{"formula": "As2Te2Se", "sg": "R-3m", "xc": "r2SCAN+D4", "formation energy [eV atom⁻¹]": -0.04}
{"formula": "CdIn2S4", "sg": "P-3m1", "xc": "r2SCAN meta-GGA", "formation energy [eV atom⁻¹]": -0.75}
{"formula": "In2SiF6", "sg": "C2/m", "xc": "r2SCAN+rVV10", "formation energy [eV atom⁻¹]": -2.77}
{"formula": "CsRu2B2", "sg": "I4/mmm", "xc": "r2SCAN meta-GGA", "formation energy [eV atom⁻¹]": -0.04}
{"formula": "TeO2", "sg": "C2/c", "case": "spin-unpolarized", "xc": "r2SCAN+rVV10", "formation energy [eV atom⁻¹]": -1.11, "experiment": "TeO2 (P41212): formation enthalpy -77.3 kcal/mol (298 K)"}
{"formula": "SiTe2", "sg": "I-42d", "xc": "r2SCAN+rVV10", "formation energy [eV atom⁻¹]": -0.08}
{"formula": "KTa3S6", "sg": "R32", "xc": "r2SCAN+rVV10", "formation energy [eV atom⁻¹]": -1.37}
{"formula": "HfCu2Si2", "sg": "I4/mmm", "xc": "r2SCAN meta-GGA", "formation energy [eV atom⁻¹]": -0.40}
{"formula": "ordered K0.5Na0.5Sn2", "sg": "F-43m", "xc": "r2SCAN meta-GGA", "formation energy [eV atom⁻¹]": -0.15}
{"formula": "AgBr8", "sg": "C2/m", "xc": "vdW-DF3-opt2", "formation energy [eV atom⁻¹]": -0.06}
{"formula": "Li6BeO4", "sg": "P-4m2", "xc": "r2SCAN meta-GGA", "formation energy [eV atom⁻¹]": -2.02}
{"formula": "CuGa2Si2As5", "sg": "P1", "xc": "HSE06 hybrid DFT", "formation energy [eV atom⁻¹]": -0.24}
{"formula": "Nb12SnGe2Te", "sg": "Fm-3", "xc": "r2SCAN meta-GGA", "formation energy [eV atom⁻¹]": -0.29}
{"formula": "BaMg2PdPt", "sg": "I4mm", "xc": "DFT-LDA", "formation energy [eV atom⁻¹]": -0.65}
{"formula": "Li2Sn2O5", "sg": "C2/m", "xc": "r2SCAN meta-GGA", "formation energy [eV atom⁻¹]": -1.89}
{"formula": "K4H3(OH)", "sg": "Cm", "xc": "vdW-DF-cx", "formation energy [eV atom⁻¹]": -0.63}
{"formula": "Sc2NS", "sg": "P63/mmc", "xc": "r2SCAN meta-GGA", "formation energy [eV atom⁻¹]": -2.12}
{"formula": "Na2MgPt3", "sg": "R-3m", "xc": "r2SCAN meta-GGA", "formation energy [eV atom⁻¹]": -0.53}
{"formula": "CaMg3Si4P8", "sg": "P-4", "xc": "r2SCAN meta-GGA", "formation energy [eV atom⁻¹]": -0.55}
{"formula": "MoBeB", "sg": "Pmmm", "xc": "r2SCAN meta-GGA", "formation energy [eV atom⁻¹]": -0.37}
{"formula": "CaPtSb", "sg": "Pnma", "xc": "r2SCAN meta-GGA", "formation energy [eV atom⁻¹]": -1.09}
{"formula": "YZrSb", "sg": "I4/mmm", "xc": "DFT (PBEsol)", "formation energy [eV atom⁻¹]": -0.90}
{"formula": "ordered CdSiSb0.4As1.6", "sg": "I-4", "xc": "r2SCAN meta-GGA", "formation energy [eV atom⁻¹]": -0.15}
{"formula": "Sr2C2I", "sg": "C2/c", "xc": "r2SCAN meta-GGA", "formation energy [eV atom⁻¹]": -0.72}
{"formula": "SrMgSn2O6", "sg": "R3", "xc": "HSE06 hybrid DFT", "formation energy [eV atom⁻¹]": -2.15}
{"formula": "Au3PbBi2", "sg": "P-6m2", "xc": "r2SCAN meta-GGA", "formation energy [eV atom⁻¹]": -0.02}
{"formula": "YBCl", "sg": "Cmcm", "xc": "r2SCAN+rVV10", "formation energy [eV atom⁻¹]": -1.33}
{"formula": "Nb2O5", "sg": "Cm", "xc": "DFT (PBEsol)", "formation energy [eV atom⁻¹]": -2.67, "experiment": "Nb2O5 (phase not stated): formation enthalpy -454.7 kcal/mol, or -2.817 eV/atom (298 K)"}
{"formula": "InSI", "sg": "Pmmn", "xc": "r2SCAN+rVV10", "formation energy [eV atom⁻¹]": -0.69}
{"formula": "MnGeTe2", "sg": "P4/mmm", "xc": "r2SCAN+rVV10", "formation energy [eV atom⁻¹]": -0.27}
{"formula": "HfNbWN5", "sg": "Cmc21", "xc": "r2SCAN meta-GGA", "formation energy [eV atom⁻¹]": -1.02}
{"formula": "LiZn2AlTe4", "sg": "I-4", "xc": "r2SCAN meta-GGA", "formation energy [eV atom⁻¹]": -0.70}